{"compound": "ZrNbGe", "space_group": "Pnma, no. 62", "system": "(101) surface plane", "method": "r2SCAN meta-GGA", "surface energy [J/m2]": 2.09}
{"compound": "YSi₂", "space_group": "P6/mmm, no. 191", "system": "(11-20) surface plane", "method": "DFT (PBE)", "surface energy [J/m2]": 0.61}
{"compound": "IrPtGe", "space_group": "Pnma", "system": "(011) surface", "method": "r2SCAN meta-GGA", "surface energy [J/m2]": 1.75}
{"compound": "KMo₂As₂", "space_group": "I4/mmm, no. 139", "system": "(001) surface plane", "method": "r2SCAN+rVV10", "surface energy [J/m2]": 0.48}
{"compound": "Zr₂Ga", "space_group": "I4/mcm, no. 140", "system": "(112) surface plane", "method": "r2SCAN meta-GGA", "surface energy [J/m2]": 1.82}
{"compound": "Pd₃ThSe₄", "space_group": "P4₂/mmc, no. 131", "system": "(001) surface plane", "method": "r2SCAN+rVV10", "surface energy [J/m2]": 0.99}
{"compound": "KHf₈Os₆Au₄", "space_group": "P4/mmm, no. 123", "system": "(001) surface plane, different surface termination", "method": "r2SCAN meta-GGA", "surface energy [J/m2]": 0.45}
{"compound": "β-ZrSi", "space_group": "Cmcm, no. 63", "system": "(001) surface plane", "method": "r2SCAN+rVV10", "surface energy [J/m2]": 2.08}
{"compound": "PtBe", "space_group": "Pm-3m, no. 221", "system": "(210) surface plane", "method": "DFT (PBE)", "surface energy [J/m2]": 1.72}
{"compound": "AgCd₄Te₅", "space_group": "Imm2, no. 44", "system": "(110) surface plane", "method": "DFT (PBE)", "surface energy [J/m2]": 0.21}
{"compound": "RhIn3", "space_group": "P42/mnm", "system": "(111) surface", "method": "r2SCAN meta-GGA", "surface energy [J/m2]": 0.82}
{"compound": "ThTl3", "space_group": "Pm-3m", "system": "(110) surface", "method": "r2SCAN meta-GGA", "surface energy [J/m2]": 0.87}
{"compound": "hexagonal YAlO3", "space_group": "P63/mmc", "system": "(11-20) surface", "method": "r2SCAN meta-GGA", "surface energy [J/m2]": 1.09}
{"compound": "La2C2Te", "space_group": "P21/c", "system": "(10-1) surface", "method": "r2SCAN+rVV10", "surface energy [J/m2]": 0.74}
{"compound": "Ba₂As", "space_group": "I4/mmm, no. 139", "system": "(103) surface plane", "method": "r2SCAN+rVV10", "remark": "perhaps lowered by a distortion", "surface energy [J/m2]": 0.55}
{"compound": "wurtzite ZnO", "space_group": "P6₃mc, no. 186", "system": "(10-10) surface plane", "method": "r2SCAN+rVV10", "surface energy [J/m2]": 1.30}
{"compound": "Cs₂Li₂Pt₃Ga₄", "space_group": "P-3m1, no. 164", "system": "(0001) surface plane", "method": "DFT (PBE)", "surface energy [J/m2]": 0.07}
{"compound": "CuSb2Se4", "space_group": "P-3m1", "system": "(0001) surface", "method": "DFT (PBE)", "surface energy [J/m2]": 0.01}
{"compound": "ZrNi₂As", "space_group": "Fm-3m, no. 225", "system": "(100) surface plane, alternative slab cut, spin polarization off", "method": "DFT (PBE)", "remark": "perhaps lowered by a distortion", "surface energy [J/m2]": 1.34}
{"compound": "HgAl8As9", "space_group": "I-4m2", "system": "(100) surface, another cut", "method": "r2SCAN meta-GGA", "surface energy [J/m2]": 0.81}
{"compound": "PaO₂", "space_group": "Fm-3m, no. 225", "system": "(111) surface plane", "method": "DFT (PBE)", "surface energy [J/m2]": 0.89}
{"compound": "LiY₂Ru", "space_group": "Amm2, no. 38", "system": "(100) surface plane, different surface termination", "method": "r2SCAN+rVV10", "surface energy [J/m2]": 1.11}
{"compound": "ThRhGe", "space_group": "Pnma, no. 62", "system": "(010) surface plane", "method": "r2SCAN meta-GGA", "remark": "perhaps lowered by a distortion", "surface energy [J/m2]": 1.24}
{"compound": "ThGa2", "space_group": "P6/mmm", "system": "(11-20) surface", "method": "DFT (PBE)", "surface energy [J/m2]": 1.27}